Calculated properties

When the (11-20) surface of MgZnNF (space group P-6m2) (5.3 Å film) is calculated with PW91, the E_vac − E_CBM is 3.26 eV.
When a freestanding sheet of 2H-GaS (1L) is calculated with r²SCAN+D3(BJ), the E_vac − E_CBM is 3.73 eV.
We ran GGA-PBE on a (11-20) film of BiSb (about 9 Å thick) and found that its E_vac − E_CBM is 4.21 eV.
We ran GGA-PBEsol on the ordered Sn0.5Si0.5O2(010) surface (space group Cmmm) (9.7 Å slab) and found that its E_vac − E_CBM is 5.71 eV.
We ran GGA-PBE on a (110)-oriented film of InAs (about 9 Å thick, with nitrogen in place of the outermost arsenic) and found that its E_vac − E_CBM is 4.65 eV.
When a freestanding sheet of As2Si3O9 (space group P63/m) (1L) is calculated with HSE, the E_vac − E_CBM is 1.06 eV.
When a freestanding sheet of SnHgS2 (space group R3m) (1L) is calculated with HSEsol (remark: doubtful), the E_vac − E_CBM is 6.16 eV.
When a (110)-oriented film of CdTe (about 9 Å thick, with sulfur in place of the outermost tellurium) is calculated with PBEsol+D3(BJ), the E_vac − E_CBM is 4.66 eV.